Silicon-site boron complexed with silicon-site germanium in β-silicon nitride (most favourable atomic arrangement for each defect charge) was studied in HSE06 hybrid DFT (remark: not checked against measurements), where its lowest diagonal component of the elastic dipole tensor in its principal axes, for charge state -1 and a Fermi level at the valence band edge (positive if it swells the crystal) equals -5.7 eV, its elastic dipole tensor, middle principal component, q = -1, EF at VBM, positive if the defect expands the lattice equals -4.6 eV and its largest elastic dipole eigenvalue at charge -1, Fermi energy at the valence-band maximum (positive if the lattice expands) equals -4.4 eV.